Simulation summary

PBE run on alpha-MoSi2 (space group I4/mmm) finished: lattice parameter a = 3.219 Å, c-axis lattice parameter = 7.880 Å [experiment: a = 3.206, c = 7.877 Å (tetragonal)]